formula & case & method & remark & E(-3/-4) − EV in terms of the 4H-SiC valence band edge [eV] \\
\hline
V_Si near the SiO2/4H-SiC(1-100) interface & in 4H-SiC, 3.7 Å from interface 1, site coordinated by 4 C & TASK & one site in one model; one charge is only metastable; the same calculation in HSE06 missed its lab check & 2.98 \\